* orthorhombic barium hydride (Pnma, no. 62), [100] axis strained uniaxially by -1.2%: GGA-PBEsol frequency of the lowest Γ-point optical mode (negative values denote imaginary frequencies) 62.30 cm-1, mean high-frequency relative permittivity 4.635, direction-averaged n(0) 2.153
* HfSSe, isolated sheet, biaxial strain ε_∥ = +1.5%: PET-MAD-S 1.6 (machine-learned potential) frequency of the lowest Γ-point optical mode (negative values denote imaginary frequencies) 114.5 cm-1
* NbSiC2 (P63mc): PET-OMat-S (machine-learned potential) frequency of the lowest Γ-point optical mode (negative values denote imaginary frequencies) 65.15 cm-1
* rhombohedral potassium niobium oxide: GGA-PBE frequency of the lowest Γ-point optical mode (negative values denote imaginary frequencies) 173.7 cm-1, mean high-frequency relative permittivity 5.122; vs measured: KNbO3 (Amm2): electronic permittivity = 4.69
* GaN (P-6m2): rev-vdW-DF2 frequency of the lowest Γ-point optical mode (negative values denote imaginary frequencies) -79.96 cm-1
* InGa2B2As5 (I-4m2): GGA-PBEsol frequency of the lowest Γ-point optical mode (negative values denote imaginary frequencies) 46.68 cm-1
* cubic AlFe2Mo (Fm-3m, no. 225): SevenNet-0 (machine-learned potential) (remark: not the ground state) frequency of the lowest Γ-point optical mode (negative values denote imaginary frequencies) 122.9 cm-1
* triclinic AgF6Ge (P-1, no. 2): SevenNet-l3i5 (machine-learned potential) frequency of the lowest Γ-point optical mode (negative values denote imaginary frequencies) 82.82 cm-1